First-principles data

formula  symmetry  method  remark  excess enthalpy over a mechanical mixture of Cm Au<sub>4</sub>Pb<sub>2</sub>P<sub>3</sub>Sb and Cm Au<sub>4</sub>Pb<sub>2</sub>As<sub>3</sub>Sb [meV/atom]
Au4Pb2As2PSb  Cm  RPBE  doubtful: it includes the strain energy of another functional's geometry  7.146